Compound & Space group & Functional & Volume [Å3/atom] \\
\hline
GeNiPdSi & P2$_1$, monoclinic & DFT (PBEsol) & 13.9 \\
H$_2$LiNa & P4/mmm, tetragonal & DFT (PBEsol) & 11.1 \\